monoclinic Tl<sub>2</sub>CaI<sub>4</sub> (C2/m) / optB88-vdW / electron effective mass m*: 0.46 m_e
NiWO4 (P21/c), (001) surface, 5.0 Å film / r2SCAN meta-GGA / electron affinity χ: 4.96 eV
cubic PuO<sub>2</sub> (Fm-3m), point defect F<sub>O</sub>, 1 in 16 / DFT (PBEsol) / net spin magnetisation per cell: 33 μ_B / maximum site-projected spin moment: 3.782 μ_B
tetragonal W<sub>3</sub>Ta<sub>5</sub> (P4/mmm), (110) surface plane, 11.4 Å film / r2SCAN meta-GGA / mean nearest-neighbour distance: 2.729 Å / film thickness measured between the outermost atomic centers: 9.055 Å / minimum interatomic distance: 2.695 Å
trigonal GaInTe (P3m1), (11-20) surface plane, 8.3 Å film / HSE06 hybrid DFT (remark: doubtful: it includes the strain energy of another functional's geometry) / surface energy σ: 0.25 J/m2
rhombohedral ordered Mg<sub>0.5</sub>Cd<sub>1.5</sub>Pt<sub>3</sub>Si (R3m) / r2SCAN meta-GGA (remark: doubtful: the average over energy may be far from the value at the Fermi level itself, and can even change the other way) / DOS within ~0.4 eV of E<sub>F</sub>: 0.251 states/eV per atom
ScTiNi (Pnma) / r²SCAN+rVV10 / theoretical E<sub>g</sub>: 0.00 eV
tetragonal GaCu<sub>7</sub>Si<sub>2</sub> (I4/mmm), (100) surface plane, 4.0 Å film / BEEF-vdW (remark: doubtful: it includes the strain energy of another functional's geometry) / surface energy σ: 0.98 J/m2
CuC<sub>2</sub>NH<sub>2</sub>Br, point defect Te<sub>Br</sub> in a sheet, 16.7% Te / HISS / electron affinity χ: 4.14 eV
monoclinic Mo<sub>3</sub>S<sub>2</sub>Se<sub>4</sub> (Cm), ultrathin sheet, 2 layers / HISS / theoretical E<sub>g</sub>: 1.49 eV
BaSrAgSbO6 (I-4, no. 82) / PBEsol+D3(BJ) (remark: doubtful) / harmonic mean of the directional hole effective masses: 1.738 m_e
monoclinic Co<sub>2</sub>CuGe<sub>2</sub> (P2/c), point defect Al<sub>Co</sub> (11-fold site), 1 in 12 / r2SCAN meta-GGA / cell parameter a: 3.851 Å / lattice parameter b: 6.665 Å / unit-cell edge length c: 4.981 Å / average distance from the dopant site to its 11 nearest neighbors: 2.542 Å / volume change per atom: 1.616 %